DFT results

Crystal	Space group	Theory	Result
YZrTaN3	P21/m	DFT (r2SCAN)	Y-site Vzz -1.70 ×10²¹ V/m²; Y quadrupolar asymmetry parameter ηQ 0.19; Zr-site Vzz 5.65 ×10²¹ V/m²; Zr quadrupolar asymmetry parameter ηQ 0.21; unsigned quadrupole coupling constant (QCC) of Zr 24.1 MHz; highest nuclear quadrupole resonance frequency of zirconium 7.16 MHz
RbUBS4	P21/m	r2SCAN shifted to the HSE06 gap	refractive index at 589 nm nearly normal to the ab plane 2.30; b-axis refractive index at 589 nm 2.61; n(589 nm) at 5° from the a axis 2.64